Formula, Space group, Case, Method, Remark, Result
AlAsO4 (aluminum arsenate), "P-1, no. 2", "ion: Cu, by: interstitial, directions: 1", "r2SCAN (on a learned potential's structures, which DFT didn't relax again where its forces were small, with any size correction from that potential's own relaxations)", -, lowest energy barrier for long-range migration of interstitial Cu 2.05 eV
(001)-oriented Cu2NiIn surface, "Cmcm, no. 63", -, RPBE, -, E_ads of CO (RPBE) -1.19 eV
PbO2 (lead dioxide), "I4_1/amd, no. 141", -, r²SCAN, -, surface energy weighted by Wulff facet area fractions 0.64 J m-2; percentage of total facet area from the dominant form in the equilibrium morphology 88 %; flatness of the minimum-surface-energy crystal shape 1; elongation of the crystal's equilibrium form 1.43; 5 nm particle formation energy -0.799 eV per atom
ZrTiW2N5, "R3m, no. 160", -, r²SCAN, -, D_calc 10.45 g/cm^3; E_coh 6.54 eV per atom; electronic density of states at the Fermi level N(E_F) 0.223 per eV per atom
PdW4S8, "P6_3mc, no. 186", -, r²SCAN, -, ΔH_f -0.76 eV per atom
SrH2S4, "P-1, no. 2", -, rev-vdW-DF2, -, D_calc 2.57 g/cm^3; energy relative to competing phases 84 meV/atom
(001)-oriented Mn3N surface, "I4/mmm, no. 139", -, r²SCAN, "on the first side of (001), O next to Mn, H to Mn and N", ΔE‡_diss from H2O(g) (r²SCAN) 0.09 eV; r2SCAN activation energy for dissociation of adsorbed H2O 0.47 eV; r2SCAN transition-state energy for H2O dissociation 0.09 eV
TaVB2, "Pbcm, no. 57", -, r²SCAN, -, magnetic moment per atom 0.00 μ_B/atom
GaAl6Sb7, "I-4m2, no. 119", -, r2SCAN+rVV10, -, D_calc 4.42 g/cm^3; energy relative to competing phases 1 meV/atom; E_coh 3.45 eV per atom
SrGeF6 (strontium hexafluorogermanate), "R-3, no. 148", -, G0W0 with spin-orbit coupling, -, theoretical E_gap 11.47 eV
SrRh, "Pnma, no. 62", -, r²SCAN, -, ΔH_f -0.24 eV per atom
ordered Hg0.75Cd0.25S, "I-42m, no. 121", -, r2SCAN+rVV10, -, D_calc 6.87 g/cm^3; energy relative to competing phases 35 meV/atom; E_coh 2.33 eV per atom